Computed values

| formula | case | functional | remark | result |
|---|---|---|---|---|
| low-density amorphous structure of InGaZnO<sub>4</sub> at 5.24 grams per cubic centimetre | O atom (bonded to 1 Ga and 2 Zn; 3.65 Å from the defect) at an O vacancy (charge +2; the missing O was bonded to 1 In, 1 Ga and 1 Zn; nearest metals Ga at 2.4 Å, In at 2.5 Å, Zn at 2.6 Å, Ga at 2.8 Å and Zn at 3.3 Å) | r2SCAN meta-GGA | not checked against measurements; a learned potential made the glass; without the cell's charged background, about 0.2 eV higher per unit of positive charge; with the core hole its sign may differ | initial-state O 1s core-level binding energy shift relative to the O average in the defect-free film 0.26 eV; O 1s binding energy shift in the initial-state approximation, relative to the same atom without the defect 0.31 eV |
| amorphous indium zinc oxide with an atomic In:Zn ratio of 1:2 | O atom (neighbours Zn at 1.94 Å (which has 4 O), Zn at 2.03 Å (3 O), In at 2.11 Å (5 O), Zn at 2.22 Å (5 O); 3.25 Å from the defect) at an O vacancy (charge 0; the missing O was bonded to 3 In and 2 Zn; nearest metals Zn at 1.6 Å, In at 1.9 Å, In at 2.4 Å, Zn at 2.4 Å and In at 2.7 Å), 1 eV broadening, energies calibrated against the measured ZnO peak | r2SCAN with a full core hole | not checked against measurements; a learned potential made the glass; includes a lasting rearrangement of the glass | O K-edge XAS peak cross-section (1st of 2 peaks) 0.96 Mb; oxygen K-edge photoabsorption cross section at peak 2 of 2 0.65 Mb |